Simulation summary

Formula	System	Method	Remark	Energy relative to the polar Pca21 film [meV per formula unit]
antipolar Pbca phase of HfO2 with La substituted on 6.25% of the cation sites and 1.56% of the O sites vacant for charge compensation	clamped to the polar phase's (111) plane at -2% biaxial strain, in its own lowest orientation, one quasi-random Hf30La2O63 cell	r²SCAN	not checked against measurements	-4.0